Calculations on Na on Ga's site in wurtzite GaN [P63mc] (charge 0, spin 1, about Cs symmetry, nucleus: Ga with 4 N at 1.93 to 1.94 Å, 1.94 Å from the atom with the most spin, mean of 2 alike, the higher in isotropic coupling's size of 2 such) with DD-PBE0 on HSE06 geometries (remark: the isotropic part lacks core polarization) yield an A_iso(⁶⁹Ga) of -49.4 MHz and an anisotropic part (A∥ − a_iso)/2 of the ⁶⁹Ga hyperfine interaction of 0.67 MHz.